## aqueous cleavage of the Si-N bond of Si(SiH3)(NH2)2-NHSiH3 (a cluster model of silicon-rich nitride) by HF with H3O⁺, with 3 extra waters treated explicitly, 1 mol L⁻¹ preassembled etchant, via an associative path other than the lowest path identified
ωB97M-V/SMD//B3LYP-D4 results
remark: this method missed its lab check; rough, as a constrained structure stands in for a saddle; ωB97M-V's Si-N barriers are far below those from measured etch rates
effective activation Gibbs energy at 25 °C (maximum rise above the lowest preceding minimum, reactants included): 46.4 kJ/mol

## bilayer CaI₂ stacked AbC AcB with one layer rotated in plane by 180°, site order: bottom to top, uppercase = anion
LDA results
remark: not checked against measurements
vdW gap d_vdW (atomic plane to atomic plane): 3.278 Å
out-of-plane potential difference (top minus bottom, in vacuum): -3.1 mV
interlayer shear mode of rigid layers: 13.3 cm^-1
rigid-layer breathing mode frequency: 26.5 cm^-1
atom-averaged electrostatic potential of the upper layer minus that of the lower layer: -5.0 mV

## In-Ga-Zn oxide (amorphous, 2:1:1 metal atomic ratio), O atom (bonded to 2 In and 1 Ga; 2.05 Å from the defect) at interstitial H (charge -1; as a hydroxyl; nearest metals Zn at 2.4 Å, Zn at 2.4 Å, Ga at 2.8 Å, In at 2.9 Å and Ga at 3.0 Å)
r2SCAN results
remark: not checked against measurements; a learned potential made the glass; it may ionize in a larger cell; metals trap two of the electrons, and in HSE06 such forms are almost never as stable as charge +1; without the cell's charged background, about 0.2 eV higher per unit of positive charge; with the core hole its sign may differ
initial-state ΔBE(O 1s) vs. the O mean in the defect-free film: 0.10 eV
change in the atom's initial-state O 1s binding energy on introducing the defect: 0.01 eV

## the reaction SiH3Cl* → SiH2Cl* + H* on Si-terminated C54-TiSi2(111) precovered with 3.7 N(CH3)2 per nm², 1.36 nm² cell
harmonic transition-state theory on optB88-vdW//rev-vdW-DF2 results
remark: the same calculation in rev-vdW-DF2 missed its lab check on clean surfaces' barriers; the layer rearranges into a higher form than its reference, and a lower one may exist; no saddle, as the path falls straight to the products
log10 of the reverse rate constant in s⁻¹ at 300 °C, per site at unit coverages: 8.4

## MgO in Fm-3m, B on Mg's site next to Sc on Mg's site, charge 0, atom: Sc with 6 O at 2.02 to 2.48 Å, part of the defect
r2SCAN ΔSCF results
remark: such values missed their lab check, which had only other elements
Sc 2p BE shift referenced to the scandium-on-magnesium defect with charge +1: -1.98 eV
initial-state component of the Sc 2p XPS chemical shift, referenced to scandium substituting for magnesium in the +1 charge state: -1.24 eV
final-state contribution to the Sc 2p core-level shift relative to Sc on the Mg site in charge state +1: -0.74 eV

## bilayer of BiTeI (Te-Bi-I from the bottom) on BiTeI (I-Bi-Te from the bottom) in AcB CbA stacking, site order: bottom to top, uppercase = anion
rev-vdW-DF2 results
remark: not checked against measurements
VBM energy with the top-side vacuum level set to zero: -5.751 eV
conduction band minimum relative to the top vacuum level: -4.559 eV

## amorphous In-Ga mixed oxide with a molar In-to-Ga ratio of 2:1, Ga atom (bonded to 4 O at 1.76 to 1.95 Å), melt-quench model no. 7, without defects
r2SCAN with semicore states results
remark: such values missed their lab check; a learned potential made the glass
⁷¹Ga quadrupolar coupling constant C_Q: -29.2 MHz

## substitutional nitrogen (N_O) near the interface in an amorphous SiO₂-on-InGaZnO₄ stack, both layers amorphous, 5.5 Å from interface 1 in a-SiO₂, coordinated by 2 Si
HSE06 results
remark: one site in one model; not converged with the cell's size; this method missed its lab check
defect level (+2/0) above E_V of a-InGaZnO₄: 1.36 eV
trap depth below the conduction band of amorphous InGaZnO₄, +2/0 transition: 1.27 eV
defect level (+2/0) above E_V of a-SiO₂: 2.10 eV
trap depth below the conduction band of amorphous SiO₂, +2/0 transition: 5.37 eV

## bilayer of GaSe-type Ga2SSe (S-Ga-Ga-Se from the bottom) on GaS in AbbA AccA stacking, stacking listed bottom to top, anions in uppercase, layers strained to a common in-plane lattice constant
r2SCAN+rVV10 results
remark: not checked against measurements
relative energy with respect to AbbA BaaB stacking: 66.24 meV per unit cell
vdW gap d_vdW (atomic plane to atomic plane): 3.824 Å
out-of-plane potential difference (top minus bottom, in vacuum): 215.0 mV

## zincblende zinc monosulfide in F4̄3m, interstitial boron (Bᵢ) diffusion, path: the lowest for long-range travel, charge +3
DD-r2SCAN results
remark: a rival form or path lies close; not checked against measurements
volume of migration, defined as +∂E_m/∂p: -8.0 Å³
biaxial strain sensitivity of the activation energy for migration, (001) plane, tension positive, signed minimum over orientations: 24 meV/%
dE_m/dε for in-plane biaxial strain, (001) plane (ε > 0 in tension, max. over orientations): 36 meV/%
min. dE_m/dε over orientations (uniaxial stress ∥ [110], tensile ε > 0): -21 meV/%
(∂E_m/∂ε)_max over orientations, uniaxial stress along [110], tension positive: 46 meV/%

## cyclo[CCH(O)CH₂CH₂CCHCHCH₂]* + O* → cyclo[CCH(O)CH₂CH₂CCHCHCH]* + OH* on Rh(100)
rev-vdW-DF2 results
remark: not checked against measurements
reaction energy with each species adsorbed separately: -0.34 eV

## In-Ga-Zn oxide (amorphous, 10:1:1 metal atomic ratio), In atom (neighbours O at 2.06, 2.07, 2.20 and 2.24 Å; nearest metal In at 2.98 Å; 1.99 Å from the defect) at an O vacancy holding one H (charge 0; as H on metal; the missing O was bonded to 4 In; nearest metals In at 1.9 Å, In at 2.0 Å, In at 2.5 Å, In at 2.9 Å and In at 4.1 Å)
LAK on r2SCAN geometries results
remark: a learned potential made the glass; it may ionize in a larger cell; this form is never the stable one in HSE06
s contribution to the local spin moment in the PAW sphere: 0.056 electrons
p-orbital spin population in the atom's PAW sphere: 0.049 electrons
d-projected spin population within the atomic PAW sphere: 0.006 electrons